Calculated properties

[ωB97M-V//ωB97X-D3(BJ)] gas-phase dissociative ionization e⁻ + B(SMe)3 → B(SMe)2 + SMe⁺ + 2 e⁻ (remark: not checked against measurements): thermochemical threshold Eth(0 K) = 13.47 eV